Calculated properties

r2SCAN50+SOC gives Ba2SrGa2AsP3 (Cm) a calculated smallest direct gap of 2.785 eV.

GGA-PBEsol predicts that YSO (Cmce) has a static dielectric constant of 14.9.

SevenNet-l3i5+D3(BJ) (machine-learned potential) gives dehydroxylated pyrophyllite (Al2Si4O11) (under uniaxial strain of -0.75% in the [010] direction) (remark: without LO-TO splitting) a highest zone-center phonon frequency of 1108 cm⁻¹.

GGA-PBEsol predicts that SrSnO3 (R-3) has a mean electronic relative permittivity of 3.891, a long-wavelength refractive index (mean over directions) of 1.973 and a birefringence (extraordinary less ordinary index) of -0.096.

GGA-PBEsol gives Nb2V2CN3 (P2/m) a resistivity at 300 K of 29.4 μΩ cm.

r²SCAN gives Cd2HgSe3 (P3m1) a calculated smallest direct gap of 0.298 eV.

r²SCAN predicts that BaSrSn (P4/nmm) has a mean electron effective mass of 0.12 electron masses.

PET-OMAD-S (machine-learned potential) gives Ta4WMoCu2 (Amm2) a volume of 15.6 Å³ per atom.

PET-OMAD-S (machine-learned potential) gives LaBiO2S (P3m1) a shear modulus (Hill average) of 43.20 GPa, a Young's modulus (Hill average) of 111.8 GPa, an elastic constant C11 of 143.6 GPa, an elastic constant C12 of 68.63 GPa, an elastic constant C13 of 53.40 GPa and an elastic constant C33 of 175.4 GPa.

r2SCAN+D3(BJ) gives potassium uranate (I4/mmm) a static dielectric constant of 11.5.

CHGNet 0.3.0 (machine-learned potential) predicts that Pb2TiNbO6 (P4/mmm) (-1% (001) biaxial strain) (remark: without LO-TO splitting) has a highest zone-center phonon frequency of 425 cm⁻¹.

GGA-PBEsol predicts that ZrTaAlC (P6_3mc) has a formation energy of -0.67 eV per atom.

GGA-PBEsol predicts that YScCO (P63mc) has an elastic constant C13 of 99.54 GPa, an elastic constant C33 of 237.8 GPa, an elastic constant C44 of 59.83 GPa, a Poisson's ratio (Hill average) of 0.302, a longitudinal speed of sound in a polycrystal of 7.161 km/s and a transverse speed of sound in a polycrystal of 3.816 km/s.

GGA-PBEsol gives AgCuInGaTe4 (I-4) (remark: without LO-TO splitting) a highest zone-center phonon frequency of 199 cm⁻¹.

GGA-PBEsol predicts that YNiC2 (Amm2) has a volume of 11.8 Å³ per atom.

r²SCAN gives HfNbRuZn (I4/mmm) (strained +1.12% in shear between [001] and [110]) (remark: without LO-TO splitting) a highest zone-center phonon frequency of 218 cm⁻¹.

DD-PBE0 predicts that ordered Ge0.5Si0.5O2 (P222_1) has a calculated band gap of 9.19 eV.

PET-OMAD-S+D3(BJ) (machine-learned potential) predicts that SrB2Se4 (Cccm) has a lowest optical phonon at the zone centre (negative if imaginary) of 41.36 cm⁻¹, a mean lattice thermal conductivity at 300 K of 4.138 W/(m K) and a mean lattice thermal conductivity at 300 K with a single isotope of each element of 4.356 W/(m K).

HSE06+D3 gives NaAlP2Se3S3 (P1) a calculated smallest direct gap of 3.426 eV.

SG4 gives MoRhCu2 (P4/mmm) a formation energy of 0.26 eV per atom.

r²SCAN predicts that Cd3STe2 (Imm2) has a calculated band gap of 0.99 eV.

GGA-PBEsol gives Ca2HgNAs (P4/mmm) an elastic constant C33 of 138.2 GPa, an elastic constant C44 of 38.63 GPa, a Poisson's ratio (Hill average) of 0.261, a longitudinal speed of sound in a polycrystal of 4.510 km/s, a transverse speed of sound in a polycrystal of 2.566 km/s and an elastic Debye temperature of 313.6 K.

HSE06+D3(BJ) predicts that HfH2Se2 (C2/m) has a volume of 19.9 Å³ per atom.

GGA-PBEsol gives sinoite (disilicon dinitride oxide) (under uniaxial strain of -1% in the [001] direction) (remark: without LO-TO splitting) a highest zone-center phonon frequency of 1059 cm⁻¹.

r2SCAN0 gives BeZnTe2 (Pmn2_1) (under uniaxial strain of +2.4% in the [001] direction) a calculated smallest direct gap of 3.639 eV.

GGA-PBEsol predicts that D022 TaPt3 (I4/mmm) has a formation energy of -0.73 eV per atom.

HSE predicts that Ni2In3 (P-3m1) has a lowest optical phonon at the zone centre (negative if imaginary) of 110.7 cm⁻¹.

GGA-PBEsol predicts that Hg4Se2STe (Pm) has a lowest optical phonon at the zone centre (negative if imaginary) of 11.28 cm⁻¹.

DFT-LDA gives Sr2Ag2SeTeF2 (P4mm) a calculated smallest direct gap of 0.796 eV.

r²SCAN predicts that Rh4CuAl5 (P-6m2) has a resistivity at 300 K of 13.8 μΩ cm.

GGA-PBEsol gives CaHgNi4 (F-43m) a density of states within about 0.2 eV of the Fermi level of 1.238 states/eV per atom, a spin polarisation near the Fermi level of -6.10 %, a shear modulus (Hill average) of 63.54 GPa, a Young's modulus (Hill average) of 164.9 GPa, an elastic constant C11 of 208.5 GPa and an elastic constant C12 of 99.65 GPa.

LAK gives SrLi2Al3 (P6/mmm) a density of states within about 0.2 eV of the Fermi level of 0.375 states/eV per atom.